DFT results

wurtzite beryllium oxide, vacancy-assisted diffusion of substitutional gallium on beryllium sites, charge state -1 by HSE06 (remark: this method missed its lab check) → activation energy for migration in the (0 0 1) plane 1.80 eV
scheelite-type barium molybdate, barium vacancy (V(Ba)) diffusion, ion charge: 2, path: the easiest by HSE06 on a learned potential's paths → Em 1.55 eV
bixbyite yttrium oxide, vacancy-assisted diffusion of substitutional nitrogen on oxygen sites, charge state -1 by HSE06 (remark: At the highest saddle the closed shell isn't the lowest electronic state; this method missed its lab check) → three-dimensional diffusion barrier 2.62 eV
zircon-type hafnium silicate, nickel hopping between interstitial positions, charge state 0 by r2SCAN (remark: this method missed its lab check) → migration energy along the [0 0 1] direction 0.17 eV